monoclinic calcium iron nitride Ca2Fe2N3 (C2/m); r²SCAN; atomic volume 13 Å3/atom
tetragonal Ni-Pt compound Ni9Pt (I4/mmm); r²SCAN; atomic volume 12 Å3/atom
(01-1) triclinic BeSi7B55As7 surface (P1); r2SCAN+rVV10 (remark: may be polar); surface energy σ 2.8 J m⁻²
hexagonal Ga3MgON3 (P63mc), temperature: 300; Boltzmann equation in PET-MAD, on a structure that the potential relaxed and DFT didn't; proportion of lattice thermal conductivity due to interband phonon tunnelling at 300 K (Boltzmann transport, machine-learned interatomic potential) 0.62 %; τ_4ph⁻¹/τ_tot⁻¹ for heat-carrying phonons at T = 300 K (machine-learned potential, Boltzmann equation) 3.6 %; mean free path above which phonons carry half of the heat at 300 K (Boltzmann transport, machine-learned potential) 204.4 nm; κ_ph(300 K) along a from Boltzmann transport with a machine-learned force field 32.49 W/m-K; MLIP-BTE κ_l ∥ b at 300 K 32.49 W/m-K; phonon thermal conductivity along the c axis at 300 K from the BTE with an ML potential 52.13 W/m-K
MnAl2Te4 (I-4); a learned potential, quasi-harmonic to first order, on a structure that the potential relaxed and DFT didn't; average linear thermal expansion coefficient at 300 K (machine-learning potential) 7.0 ppm/K; MLIP-predicted mean CLTE, 300 K to 1000 K 7.4 ppm/K; Grüneisen parameter γ at 300 K (MLIP) 0.56; α_V K_T (300 K, ML potential) 0.70 MPa/K; MLIP-predicted coefficient of thermal expansion α_a at 300 K 9.5 ppm/K; MLIP-predicted axial thermal expansion coefficient α_b at 300 K 9.5 ppm/K
trigonal HfCeSbO6 (P312), temperature: 300; Boltzmann equation in r2SCAN; ⟨Γ/ω⟩ (phonon BTE, r2SCAN, 300 K) 1.25 %; off-diagonal share of the lattice thermal conductivity at 300 K from r2SCAN Boltzmann transport 2.24 %
trigonal Li5B6C6 (P-31m); r²SCAN; net magnetic moment μ 0.0 μ_B/atom
rhombohedral neptunium tungsten oxide NpWO6 (R-3); r2SCAN+U (remark: without LO-TO splitting); highest-frequency Γ mode without LO–TO splitting 943 cm^-1